Simulation summary

formula  symmetry  system  functional  remark  result
Fe₆P₄Zr  P6̄m2  Fe_P⁰ (9-fold site), 33-atom cell  HISS  -  density of states within about 0.4 eV of the Fermi energy 0.202 states/eV per atom
AlAsB₃PSb₂  Pm  -  DFT-r2SCAN  -  average distance from Sb to its 4 nearest neighbors 2.383 Å
GaIn₂Mg₃  -  (010)-oriented slab, about 14 Å thick ({110} on the underlying tetragonal axes), with Al for the outermost Ga  DFT-HSE06  -  theoretical Eg 0.0 eV
Al₂InSc₅  I4/mcm  In_Sc⁰ (12-fold site), 32-atom cell  WC  -  density of states within about 0.4 eV of the Fermi energy 1.085 states/eV per atom
MgPt₂Sc₂  P4/mbm  -  DFT (LDA)  doubtful: it includes the strain energy of another functional's geometry  E_f -1.0 eV per atom
Mg₂P₂Pd₅  P4/mmm  -  DFT-r2SCAN  -  unit cell dimension a 4.052 Å; cell length c 8.388 Å
CuIrS₂  R3̄m  (112̄0) face, 7.1 Å film  rev-vdW-DF2  -  conduction band minimum below the vacuum level 5.0 eV
S₇SeSn₃Ti  R3m  Sᵢ⁰, 24-atom cell, from the pure elements  DFT-HSE06  doubtful: it includes the strain energy of another functional's geometry  defect formation enthalpy ΔHf 1.0 eV
CN₂Nb₂Ti  I4/mmm  (110) face, 8.7 Å film  rev-vdW-DF2  -  density of states within about 0.2 eV of the Fermi energy 0.415 states/eV per atom
PbS₆SnSr₄  C2  -  DFT-r2SCAN  doubtful  electron effective mass m* 0.66 m_e
Mg2CdZn2Se5  R3m  (11-20) surface, 4.1 Å film  DFT-r2SCAN  -  conduction band minimum below the vacuum level 3.2 eV
HfAu5  C2/m  (100) surface, 4.4 Å film  DFT-PBEsol  -  workfunction 4.9 eV
BeP₂ (beryllium diphosphide)  P4₁2₁2  (001) face, 8.5 Å film  MGGAC  -  valence band maximum below the vacuum level 5.9 eV
CoRuTa  P6₃/mmc  (101̄0) face, 10.9 Å film  DFT-r2SCAN  -  density of states within about 0.2 eV of the Fermi energy 0.502 states/eV per atom; spin polarization ratio near the Fermi energy -15.39 %; highest spin magnetic moment among all atomic sites 1.436 Bohr magnetons
ZrIr2Zn  Fm-3m  Au substituting for Ir, 1 in 16  r2SCAN+SOC  -  density of states within about 0.4 eV of the Fermi energy 0.315 states/eV per atom
Mg2Sn2PAs3  C2  Te substituting for P, 1 in 4  r2SCAN+SOC  doubtful: it includes the strain energy of another functional's geometry  substitutional energy 0.7 eV
Al₄NiSi₂Y₂  I4/mmm  (101) face, 8.0 Å film  DFT-PBEsol  -  theoretical Eg 0.0 eV
TiNb2Ga4  I4/mmm  -  PBEsol+DMFT  -  long-time d-shell moment in the paramagnet (maximum over sites) 0.153 Bohr magnetons; maximum instantaneous local moment of a d shell 1.734 Bohr magnetons
BiGeSc₄Te₂  P2/m  -  DFT-r2SCAN  -  density of states within about 0.4 eV of the Fermi energy 0.374 states/eV per atom; Hill shear modulus 42.53 GPa; isotropic Young's modulus in the Voigt–Reuss–Hill (VRH) scheme 105.5 GPa; Poisson's ratio (Voigt–Reuss–Hill average) 0.241; longitudinal wave speed cL in a polycrystal 4.568 km/s; S-wave velocity of the polycrystalline material 2.669 km/s
CaPPt  P6̄m2  (112̄0) face, 22.1 Å film  HISS  doubtful: it includes the strain energy of another functional's geometry  γ_surf 1.2 J/m2
Fe2PVO7  -  (010) film, about 8 Å thick ({11-20} on the underlying hexagonal axes), with S for the outermost O  DFT-PBEsol  -  valence band maximum below the vacuum level 5.5 eV
Cu₂In₂S₄SeZn  Cm  -  MACE-MPA-0 (machine-learned potential)  -  average volume per atom 22 Å³/atom
CrGaPt₆  P4/mmm  v_Pt⁰ (next to 4 Cr and 8 Pt), 32-atom cell  PBEsol+DMFT  -  long-time d-shell moment in the paramagnet (maximum over sites) 3.402 Bohr magnetons; maximum instantaneous local moment of a d shell 3.677 Bohr magnetons
Br₂Cl₄Tl₂W  C2/m  v_Br⁰, 36-atom cell  DFT-r2SCAN  -  mean radial shift ⟨Δr⟩ of the defect's first neighbours (negative if inward) 0.265 Å; largest atomic shift in the host crystal 0.266 Å